| formula | symmetry | method | ΔH_f [eV per atom] |
|---|---|---|---|
| K2Cu3As4O12 | C2/m | r2SCAN | -1.35 |